r²SCAN predicts that a Ga atom (bonded to 4 O; to 5 O without the defect; 2.00 Å from the defect) at an O vacancy (charge +2; the missing O was bonded to 1 In and 2 Ga; nearest metals Ga at 1.9 Å, Ga at 2.0 Å, In at 2.4 Å, Ga at 3.3 Å and Ga at 3.5 Å) in InGaZnO4 in a low-density amorphous state at 4.75 g/cm³ (remark: such values missed their lab check; a learned potential made the glass) has a quadrupole interaction constant C_Q of the ⁷¹Ga nucleus of 20.3 MHz and an electric field gradient asymmetry parameter of 0.14.